DFT results

[rev-vdW-DF2] *CCHCCHO + *O → *CCHCCO + *OH on Ru(10-15) (remark: this method missed its lab check; a much lower path may exist): activation energy Ea (reference: reactants adsorbed separately) = 2.22 eV
[r2SCAN+rVV10//rev-vdW-DF2] *N2H4 + *I → *NH2NH + *HI on Mo(321) (remark: the same calculation in rev-vdW-DF2 missed its lab check): activation energy Ea (reference: reactants adsorbed separately) = 1.99 eV
[r2SCAN+rVV10//rev-vdW-DF2] *CH2CHCHCH2 + *O → *CH2CHCCH2 + *OH on Rh(111) (remark: the same calculation in rev-vdW-DF2 missed its lab check; the slab's lower magnetic state isn't used): activation energy Ea (reference: reactants adsorbed separately) = 1.50 eV
[rev-vdW-DF2] the reaction cyclo[C(CHCH2)CHCHCHCH]* + O* → cyclo[C(CHCH)CHCHCHCH]* + OH* on Ir(211) (remark: this method missed its lab check): activation energy Ea (reference: reactants adsorbed separately) = 1.54 eV
[optB88-vdW//rev-vdW-DF2] H* + MoCl5* → HCl* + MoCl4* on Si-terminated tetragonal MoSi2(112) (remark: the same calculation in rev-vdW-DF2 missed its lab check; only an estimate, as no saddle converged): activation energy Ea (reference: reactants adsorbed separately) = 1.83 eV